First-principles data

With r2SCAN, we obtain for La4CuAg (No. 123) an average QTAIM charge of La of 0.70 e, an average QTAIM charge of Cu of -1.39 e and an average QTAIM charge of Ag of -1.40 e.
Calculations on Ra2CmTaO6 (No. 225) with r2SCAN yield an average QTAIM charge of Ra of 1.62 e, a Bader partial charge averaged over Cm sites of 2.07 e, an average QTAIM charge of Ta of 2.99 e and an average QTAIM charge of O of -1.38 e.
With r2SCAN, we obtain for Gd3Mg3CuIn2 (No. 189) an average QTAIM charge of Gd of 1.31 e, an average QTAIM charge of Mg of 1.26 e, an average QTAIM charge of Cu of -2.92 e and an average QTAIM charge of In of -2.39 e.
With r2SCAN, we obtain for Hf6PtSb2 (No. 189) an average QTAIM charge of Hf of 1.07 e, an average QTAIM charge of Pt of -2.69 e and an average QTAIM charge of Sb of -1.86 e.
Calculations on BaCa3S4 (No. 194) with r²SCAN+rVV10 yield an average QTAIM charge of Ba of 1.41 e, an average QTAIM charge of Ca of 1.52 e and an average QTAIM charge of S of -1.49 e.
With r2SCAN, we obtain for La6AlGe2 (Immm) an average QTAIM charge of La of 0.84 e, an average QTAIM charge of Al of -1.87 e and an average QTAIM charge of Ge of -1.58 e.
With r2SCAN, we obtain for MgTaRuRh (No. 216) an average QTAIM charge of Mg of 1.59 e, an average QTAIM charge of Ta of 1.29 e, an average QTAIM charge of Ru of -1.38 e and an average QTAIM charge of Rh of -1.50 e.
Calculations on SrCoZnGe2 (No. 119) with r2SCAN yield an average QTAIM charge of Sr of 1.37 e, an average QTAIM charge of Co of 0.00 e, an average QTAIM charge of Zn of 0.14 e and an average QTAIM charge of Ge of -0.76 e.
With r2SCAN, we obtain for Ba2Hf7O16 (No. 148) an average QTAIM charge of Ba of 1.56 e, an average QTAIM charge of Hf of 2.72 e and an average QTAIM charge of O of -1.39 e.
With r2SCAN, we obtain for ZrNiPdZn (F-43m) an average QTAIM charge of Zr of 1.66 e, an average QTAIM charge of Ni of -0.67 e, an average QTAIM charge of Pd of -1.07 e and an average QTAIM charge of Zn of 0.08 e.
With r²SCAN+rVV10, we obtain for Rb2PbHBr5 (No. 36) an average QTAIM charge of Rb of 0.84 e, an average QTAIM charge of Pb of 1.20 e, an average QTAIM charge of H of 0.22 e and an average QTAIM charge of Br of -0.62 e.
Calculations on Y8RhAg2 (No. 12) with r2SCAN yield an average QTAIM charge of Y of 1.12 e, an average QTAIM charge of Rh of -3.47 e and an average QTAIM charge of Ag of -2.74 e.
With r2SCAN, we obtain for Sc6ZrIn5 (No. 71) an average QTAIM charge of Sc of 1.27 e, an average QTAIM charge of Zr of -0.18 e and an average QTAIM charge of In of -1.49 e.
Calculations on Sr4Ca3MnO8 (No. 166) with r²SCAN+U yield an average QTAIM charge of Sr of 1.51 e, an average QTAIM charge of Ca of 1.54 e, an average QTAIM charge of Mn of 1.44 e and an average QTAIM charge of O of -1.51 e.
Calculations on Cs2SnP2Se6 (No. 14) with r²SCAN+rVV10 yield an average QTAIM charge of Cs of 0.82 e, an average QTAIM charge of Sn of 0.91 e, an average QTAIM charge of P of 0.44 e and an average QTAIM charge of Se of -0.57 e.
With r²SCAN+rVV10, we obtain for Sr6AuAs2N (No. 14) an average QTAIM charge of Sr of 1.32 e, an average QTAIM charge of Au of -1.78 e, an average QTAIM charge of As of -2.06 e and an average QTAIM charge of N of -2.04 e.
Calculations on CuZr6N4 (No. 63) with r2SCAN yield an average QTAIM charge of Cu of -1.95 e, an average QTAIM charge of Zr of 1.64 e and an average QTAIM charge of N of -1.97 e.
With r2SCAN, we obtain for Sr3Cu8Sn4 (P63mc) an average QTAIM charge of Sr of 1.33 e, an average QTAIM charge of Cu of -0.24 e and an average QTAIM charge of Sn of -0.51 e.
Calculations on RuIr3Cu2B3 (No. 38) with r2SCAN yield an average QTAIM charge of Ru of 0.10 e, an average QTAIM charge of Ir of -0.34 e, an average QTAIM charge of Cu of 0.17 e and an average QTAIM charge of B of 0.19 e.
With r2SCAN, we obtain for Ca2YSbO6 (No. 148) an average QTAIM charge of Ca of 1.60 e, an average QTAIM charge of Y of 2.23 e, an average QTAIM charge of Sb of 3.07 e and an average QTAIM charge of O of -1.42 e.
With r2SCAN, we obtain for BaSr2Cu2 (P4/mbm) an average QTAIM charge of Ba of 0.44 e, an average QTAIM charge of Sr of 1.14 e and an average QTAIM charge of Cu of -1.36 e.
Calculations on Mg16Al12F (No. 8) with r2SCAN yield an average QTAIM charge of Mg of 1.38 e, an average QTAIM charge of Al of -1.75 e and an average QTAIM charge of F of -1.11 e.
Calculations on La2ScPd4Si3 (No. 115) with r2SCAN yield an average QTAIM charge of La of 1.55 e, an average QTAIM charge of Sc of 1.48 e, an average QTAIM charge of Pd of -1.06 e and an average QTAIM charge of Si of -0.11 e.
Calculations on FrAgPS3 (C2/m) with r²SCAN+rVV10 yield an average QTAIM charge of Fr of 0.84 e, an average QTAIM charge of Ag of 0.33 e, an average QTAIM charge of P of 1.33 e and an average QTAIM charge of S of -0.83 e.
With r2SCAN, we obtain for Ti2VAl3 (No. 65) an average QTAIM charge of Ti of 0.83 e, an average QTAIM charge of V of 0.11 e and an average QTAIM charge of Al of -0.59 e.
Calculations on C17H18N2O (No. 2) with r²SCAN+rVV10 yield an average QTAIM charge of C of 0.17 e, an average QTAIM charge of H of 0.05 e, an average QTAIM charge of O of -1.19 e and an average QTAIM charge of N of -1.29 e.
Calculations on C20H16F2Ge (No. 9) with r²SCAN+rVV10 yield an average QTAIM charge of Ge of 1.60 e, an average QTAIM charge of C of -0.06 e, an average QTAIM charge of H of 0.06 e and an average QTAIM charge of F of -0.69 e.
With r2SCAN, we obtain for SrSn(AsO4)2 (P-3) an average QTAIM charge of Sr of 1.72 e, an average QTAIM charge of Sn of 2.69 e, an average QTAIM charge of As of 2.84 e and an average QTAIM charge of O of -1.26 e.
With r2SCAN, we obtain for ZrCo2Ga3 (P6/mmm) an average QTAIM charge of Zr of 1.54 e, an average QTAIM charge of Co of -0.58 e and an average QTAIM charge of Ga of -0.13 e.
Calculations on SrCu2Au4 (I4/mmm) with r2SCAN yield an average QTAIM charge of Sr of 1.44 e, an average QTAIM charge of Cu of 0.27 e and an average QTAIM charge of Au of -0.49 e.
Calculations on Fe5Rh6Cu (No. 65) with r2SCAN yield an average QTAIM charge of Fe of 0.71 e, an average QTAIM charge of Rh of -0.61 e and an average QTAIM charge of Cu of 0.12 e.
With r2SCAN, we obtain for FeCo2Pt6 (Fmmm) an average QTAIM charge of Fe of 0.94 e, an average QTAIM charge of Co of 0.62 e and an average QTAIM charge of Pt of -0.36 e.